Simulation summary

Ca2ScNbO6 (space group R-3, No. 148) was studied in SevenNet-l3i5 (machine-learned potential) (remark: doubtful: the cell is unstable against strain in DFT), where its second-order elastic constant C44 equals 19.67 GPa, its Poisson's ratio (Hill) equals 0.372, its speed of sound (longitudinal, polycrystalline) equals 6.988 km/s, its speed of sound (shear waves, polycrystal) equals 3.156 km/s and its elastic-constant Debye temperature TD equals 453.0 K. Within PBEsol, YScSbAsO8 (space group I-4m2, No. 119) is found to have a second-order elastic constant C44 of 61.12 GPa, a frequency of the highest optical mode at Γ in the computed cell of 871.0 cm⁻¹, a ΔE_mix vs. I-4m2 YScAs2O8 and I-4m2 YScSb2O8 of -7.672 meV per atom, a Poisson's ratio (Hill) of 0.328, a speed of sound (longitudinal, polycrystalline) of 6.715 km/s and a speed of sound (shear waves, polycrystal) of 3.399 km/s. LaAu4ZnIn (space group I-4m2, No. 119) was studied in SevenNet-l3i5 (machine-learned potential), where its second-order elastic constant C44 equals 11.47 GPa, its Poisson's ratio (Hill) equals 0.427, its speed of sound (longitudinal, polycrystalline) equals 3.008 km/s, its speed of sound (shear waves, polycrystal) equals 1.075 km/s and its elastic-constant Debye temperature TD equals 132.5 K. Hf2GaZn3 (space group R-3m) was studied in PET-OMAD-S (machine-learned potential), where its second-order elastic constant C44 equals 78.25 GPa, its Poisson's ratio (Hill) equals 0.241, its speed of sound (longitudinal, polycrystalline) equals 4.499 km/s, its speed of sound (shear waves, polycrystal) equals 2.628 km/s and its elastic-constant Debye temperature TD equals 345.0 K. MoPtAl2 (space group P4/mmm, No. 123) was studied in HISS (remark: doubtful: differences from other cells or methods may come from unequal k-meshes, smearings or other settings), where its second-order elastic constant C44 equals 81.23 GPa. Within PET-MAD-S 1.6 (machine-learned potential), PbGe2SSe2 (space group P-3m1, No. 164) is found to have a second-order elastic constant C44 of 48.31 GPa, a Poisson's ratio (Hill) of 0.256, a speed of sound (longitudinal, polycrystalline) of 4.003 km/s, a speed of sound (shear waves, polycrystal) of 2.291 km/s and an elastic-constant Debye temperature TD of 263.3 K. Li4HF3 (space group Pm-3m) was studied in LDA, where its second-order elastic constant C44 equals 66.28 GPa, its Poisson's ratio (Hill) equals 0.184, its speed of sound (longitudinal, polycrystalline) equals 8.275 km/s, its speed of sound (shear waves, polycrystal) equals 5.151 km/s and its elastic-constant Debye temperature TD equals 858.0 K. Within PET-OMAD-S (machine-learned potential), ScTi2Al4 (space group I4/mmm, No. 139) is found to have a second-order elastic constant C44 of 60.05 GPa, a Poisson's ratio (Hill) of 0.242, a speed of sound (longitudinal, polycrystalline) of 6.920 km/s, a speed of sound (shear waves, polycrystal) of 4.038 km/s and an elastic-constant Debye temperature TD of 517.1 K.